KSc2InTe4 (P2/m)
functional: r²SCAN+rVV10
ΔEf: -1.24 eV atom⁻¹

Na2FeN2 (Ibam, #72)
functional: r²SCAN
ΔEf: -0.17 eV atom⁻¹

PbPdF6 (R-3)
functional: HSE
ΔEf: -1.74 eV atom⁻¹

LuWRe2 (Pm-3m), no spin
functional: r²SCAN
ΔEf: 0.04 eV atom⁻¹

Li2Fe2WO8 (P1, #1)
functional: r²SCAN+U
ΔEf: -1.81 eV atom⁻¹

CNCl3 (Pnma, #62)
functional: r²SCAN+rVV10
ΔEf: 0.02 eV atom⁻¹

Rb2NaTlF6 (Fm-3m, #225)
functional: PBE0
ΔEf: -2.54 eV atom⁻¹

Cs4SrS3 (Cmc21)
functional: r²SCAN
ΔEf: -1.47 eV atom⁻¹

BaPd3Pb2 (Pmmn)
functional: r²SCAN
ΔEf: -0.48 eV atom⁻¹

K2FeO3 (C2/c, #15)
functional: r²SCAN+U
ΔEf: -1.61 eV atom⁻¹

β-rubidium silanide
functional: r²SCAN
ΔEf: -0.19 eV atom⁻¹

SiBPO6 (P212121, #19)
functional: r²SCAN
ΔEf: -2.62 eV atom⁻¹

NaTi2O4 (P1)
functional: r²SCAN
ΔEf: -2.98 eV atom⁻¹

CsMnFeS3 (C2221, #20)
functional: HSE
ΔEf: -1.07 eV atom⁻¹

OsNCl3 (P42nm, #102)
functional: rev-vdW-DF2
ΔEf: -0.29 eV atom⁻¹

MnNbSbO6 (P42nm, #102)
functional: r²SCAN+U
ΔEf: -2.30 eV atom⁻¹

Pd2InGa (P4/mmm, #123)
functional: r²SCAN
ΔEf: -0.57 eV atom⁻¹

CrTiF6 (I4/mmm, #139)
functional: r²SCAN+U
ΔEf: -3.29 eV atom⁻¹

Li2CuAl (F-43m, #216)
functional: GGA-PBE
ΔEf: -0.20 eV atom⁻¹

SnO (R-3)
functional: optB86b-vdW
ΔEf: -1.33 eV atom⁻¹
lab value: SnO (P4/nmm): formation enthalpy = -67.7 kcal/mol, or -1.47 eV/atom (291 K)

FeScF6 (R-3, #148)
functional: r²SCAN
ΔEf: -3.43 eV atom⁻¹

BeAl2O4 (Fd-3m)
functional: r²SCAN
ΔEf: -3.18 eV atom⁻¹
lab value: BeAl2O4 (Pnma): formation enthalpy = -2291.2 kJ/mol (298 K)

Rb2CuInI6 (P1, #1)
functional: r²SCAN+rVV10
ΔEf: -0.95 eV atom⁻¹

ZrCu2Si2 (I4/mmm)
functional: r²SCAN+rVV10
ΔEf: -0.52 eV atom⁻¹

Hg2ZnSe2Cl2 (I212121, #24)
functional: GGA-PBE
ΔEf: -0.63 eV atom⁻¹

C8N4S8 (P-1, #2)
functional: r²SCAN+D4
ΔEf: 0.26 eV atom⁻¹

Zr2ReCo3 (P63/mmc, #194)
functional: r²SCAN
ΔEf: -0.24 eV atom⁻¹

AlSbI6 (C2/c, #15)
functional: r²SCAN+rVV10
ΔEf: -0.52 eV atom⁻¹

CaMnCl4 (I41/a, #88)
functional: r²SCAN+U+rVV10
ΔEf: -2.15 eV atom⁻¹

Tl2UTcO6 (Fm-3m, #225)
functional: r²SCAN
ΔEf: -2.04 eV atom⁻¹

Mn3WO6 (R3)
functional: r²SCAN
ΔEf: -2.13 eV atom⁻¹

Ca3CdSn2 (P-3m1)
functional: r²SCAN
ΔEf: -0.63 eV atom⁻¹